Li5Be2N3 [P-1] was studied in r2SCAN, where its E_f equals -0.72 eV/atom. HfGe2O6 [P42/mnm] was studied in PBE, where its E_f equals -2.13 eV/atom. Na2CaCdSb2 [Pmc21] was studied in r2SCAN, where its E_f equals -0.75 eV/atom. Within PBE, RbMnAs [P4/nmm] is found to have an E_f of -0.34 eV/atom. Within PBE, Hf3Ir [Pm-3n] is found to have an E_f of -0.42 eV/atom. NaReO4 [P4/nbm] was studied in r2SCAN, where its E_f equals -1.94 eV/atom. Experimentally, NaReO4 (I41/a) has a formation enthalpy of -1057.1 kJ/mol (298 K). Hf5Ni8Ga3 [Pm-3m] was studied in PBE, where its E_f equals -0.47 eV/atom. Rb2Ti6O13 [C2/m] was studied in HSE06, where its E_f equals -3.05 eV/atom. TlOF [Pnma] was studied in r2SCAN, where its E_f equals -1.39 eV/atom. Within r2SCAN, GdHg6In [P63/mmc] is found to have an E_f of -0.16 eV/atom. ordered CsAu2Sb0.5P0.5 [I-4m2] was studied in HSE06, where its E_f equals -0.41 eV/atom. Within r2SCAN+U, Cr2VWO8 [Immm] is found to have an E_f of -2.35 eV/atom.